Calculated properties

silicon (Si), nearest-neighbor O_i–S_Si pair, charge +1, spin 1/2, about C1 symmetry, nucleus: S with 3 Si at 2.26 to 2.36 Å, part of the defect, 2.93 Å from the atom with the most spin by DD-PBE0 on HSE06 geometries (remark: the isotropic part lacks core polarization) → isotropic ³³S hyperfine constant 134 MHz, dipolar part T of the ³³S hyperfine tensor (A∥ = A_iso + 2T) 1.23 MHz
IGZO (InGaZnO4) (P2/m), S_O, Ga and Zn ordered in rows, charge +3, spin 1/2, on the O site with 3 In and 1 Zn at a mean 2.12 Å, about C1 symmetry, nucleus: S with 1 O at 1.63 Å, 1 Zn at 2.37 Å and 1 In at 2.49 Å, part of the defect and with the most spin by DD-PBE0 on HSE06 geometries (remark: this charge is never the stable one; the isotropic part lacks core polarization) → isotropic ³³S hyperfine constant 76.1 MHz, dipolar part T of the ³³S hyperfine tensor (A∥ = A_iso + 2T) 54.9 MHz